First-principles data

According to r²SCAN, copper interstitial in amorphous As2Se3 (charge 0, mean over cells) (remark: not checked against measurements; a learned potential made the glass; charge or spin leaves the guest in some cells; the guest binds to a flaw of the glass in some cells) has a barrier to migrate 10 Å from its lowest site of 0.80 eV.
At the HSE06 on r²SCAN geometries level, ruthenium interstitial in amorphous Al3O3N (charge +1, mean over cells) (remark: not checked against measurements; a learned potential made the glass; an electronic state is unsure) shows a barrier to migrate 10 Å from its lowest site of 2.56 eV.
According to r²SCAN, molybdenum interstitial in amorphous TiO2 (charge +3, mean over cells) (remark: not checked against measurements; a learned potential made the glass; a lower path may be missing; charge or spin leaves the guest in some cells; an electronic state is unsure) has a barrier to migrate 10 Å from its lowest site of 3.27 eV.
According to HSE06 on r²SCAN geometries, sodium interstitial in amorphous MgAl2O4 (charge +1, mean over cells) (remark: not checked against measurements; a learned potential made the glass) has a barrier to migrate 10 Å from its lowest site of 2.39 eV.
At the PBEsol on r²SCAN geometries level, molybdenum interstitial in amorphous GeO2 (charge +1, mean over cells) (remark: not checked against measurements; a learned potential made the glass; charge or spin leaves the guest in some cells; a lower path may be missing) shows a barrier to migrate 10 Å from its lowest site of 4.58 eV.
At the r²SCAN+rVV10 on r²SCAN geometries level, an extra Mo atom in porous organosilicate glass (SiCOH) with two methyl groups to three Si (charge 0, mean over cells) (remark: not checked against measurements; the glass is a bond-switching model; a saddle is unconfirmed) shows a barrier to migrate 10 Å from its lowest site of 2.57 eV.
According to DD-PBE0 on r²SCAN geometries, a-SiO2 with one OH per six Si and one extra Cu atom (charge 0, mean over cells) (remark: not checked against measurements; the glass is a bond-switching model; a lower path may be missing) has a barrier to migrate 10 Å from its lowest site of 1.95 eV.
According to r²SCAN, an extra Cd atom in hydrogenated amorphous silicon carbonitride (SiCN:H) with 39% H (charge 0, mean over cells) (remark: not checked against measurements; the glass is a bond-switching model) has a barrier to migrate 10 Å from its lowest site of 0.95 eV.
According to DD-PBE0 on r²SCAN geometries, an extra Al atom in densified amorphous SiO2 (charge 0, mean over cells) (remark: not checked against measurements; the glass is a bond-switching model) has a barrier to migrate 10 Å from its lowest site of 2.88 eV.
At the DD-PBE0 on r²SCAN geometries level, interstitial Ru in organosilicate glass (SiCOH) with a CH3/Si ratio of 2/3 (charge 0, mean over cells) (remark: not checked against measurements; the glass is a bond-switching model; a saddle is unconfirmed; a lower path may be missing; an electronic state is unsure) shows a barrier to migrate 10 Å from its lowest site of 3.53 eV.
At the PBEsol on r²SCAN geometries level, an Ru atom dissolved interstitially in amorphous SiOCN with 11% H content (charge 0, mean over cells) (remark: not checked against measurements; the glass is a bond-switching model; an electronic state is unsure; a lower path may be missing) shows a barrier to migrate 10 Å from its lowest site of 2.90 eV.
At the HSE06 on r²SCAN geometries level, an extra Zn atom in phosphosilicate glass with one P to eight Si (charge 0, mean over cells) (remark: not checked against measurements; the glass is a bond-switching model; an electronic state is unsure) shows a barrier to migrate 10 Å from its lowest site of 2.13 eV.
At the r²SCAN+rVV10 on r²SCAN geometries level, iron interstitial in amorphous SiO2 (charge +1, mean over cells) (remark: the same calculation in r2SCAN missed its lab check; a learned potential made the glass) shows a barrier to migrate 10 Å from its lowest site of 0.66 eV.
According to HSE06 on r²SCAN geometries, potassium interstitial in amorphous Si2N2O (charge +1, mean over cells) (remark: not checked against measurements; a learned potential made the glass; the guest binds to a flaw of the glass in some cells) has a barrier to migrate 10 Å from its lowest site of 5.07 eV.